Simulation summary

DFT-HSE06 run on NaHgPbSb [F-43m, No. 216], bismuth replacing antimony, 1/8 substitution finished: substitutional energy = -0.1 eV
DFT-r2SCAN run on MgHfIr2 [P4/mmm, No. 123] finished: computed electronic band gap = 0.0 eV
N12 run on delta-Al3Ni2 [P-3m1], Si substituting for Ni, 1 in 18 finished: D(E) averaged from about 0.4 eV below to about 0.4 eV above E_F = 0.258 states/eV per atom
DFT-r2SCAN run on FePd4 (110) [I4/m, No. 87], film 4.3 angstroms in thickness finished: D(E) averaged from about 0.2 eV below to about 0.2 eV above E_F = 0.995 states/eV per atom, near-E_F spin polarization = -62.70 %, highest spin moment of any atom = 3.537 μ_B
DFT-HSE06 run on rhombohedral BiFeO3 [R3c], Hf substituting for Fe, 1 in 6 (remark: doubtful: it includes the strain energy of another functional's geometry) finished: substitutional energy = -4.2 eV
HISS run on CuBiO3 (100) [Pnma, No. 62], film 13.2 angstroms in thickness finished: work function φ = 5.2 eV
DFT-r2SCAN run on ScInGaAl2N5 [C2221, No. 20] finished: formation enthalpy = -1.1 eV atom⁻¹
DFT (LDA) run on V12Cr2FeRu [I4/mmm, No. 139] finished: D(E) averaged from about 0.4 eV below to about 0.4 eV above E_F = 1.080 states/eV per atom